Calculated properties

AuAg$_3$C$_4$N$_4$S$_4$ (space group No. 1) by hybrid DFT (HSE06) => calculated band gap 3.3 eV
Au$_2$Mg$_2$Ba (space group No. 139), uniaxial [001] strain of +0.75% by PET-OMAD-S (machine-learned potential) => volume 25 Å³/atom
TiHf$_2$Ge (space group No. 63) by AM05 (remark: doubtful: it includes the strain energy of another functional's geometry) => formation energy -0.3 eV/atom
SnSeO5 (space group C2/c) by PET-OMat-S (machine-learned potential) (remark: without LO-TO splitting) => highest zone-center phonon frequency 849 cm-1
HfSbS$_4$ (space group No. 12) by r2SCAN+D3(BJ) => formation energy -1.1 eV/atom
MnNaRb$_2$H$_6$ (space group No. 164) by DFT (PBEsol) => shear modulus (Hill average) 8.34 GPa, Young's modulus (Hill average) 20.55 GPa, elastic constant C11 27.88 GPa, elastic constant C12 9.45 GPa, elastic constant C13 -0.60 GPa, elastic constant C33 43.34 GPa
Ru$_2$La$_3$Ge$_3$ (space group No. 12) by PET-OMat-S (machine-learned potential) => formation energy -0.6 eV/atom
SnGe2C4Si (space group I-42m) by DFT (PBEsol) => energy relative to the I-4 order -13.47 meV/atom
In$_5$AgLa (space group No. 123) by MS-B86bl => density of states within about 0.2 eV of the Fermi level 0.430 states/eV per atom
ZnCuRuMg (space group No. 47), (001) in-plane biaxial strain of +2.4% by LAK => density of states within about 0.2 eV of the Fermi level 0.435 states/eV per atom, mean Fermi velocity 4.386 10⁵ m/s
C4H16Cl6N2Pt (space group Immm), -0.8% uniaxial strain along [100] by GW (G₀W₀@r2SCAN) => calculated band gap 5.0 eV
LaSiNbO$_6$ (space group No. 163) by SevenNet-l3i5 (machine-learned potential) => formation energy -2.9 eV/atom
Cd$_4$PbS$_3$Se$_2$ (space group No. 12) by DFT (PBEsol) (remark: doubtful: the gap is so narrow that the bands may be inverted) => mean electron effective mass 0.24 m_e
PbSnCdMgS$_4$ (space group No. 82) by TASK => calculated smallest direct gap 2.110 eV
In$_2$Sb$_5$ (space group No. 166) by DFT (PBEsol) => volume 26 Å³/atom
MgCdY6Al4 (space group P4/mmm) by DFT (PBEsol) => bulk modulus 62 GPa